Calculated properties

When the (11-20) surface of PdNiSi4 (R-3m) (5.9 Å film) is calculated with rev-vdW-DF2, the workfunction is 5.06 eV.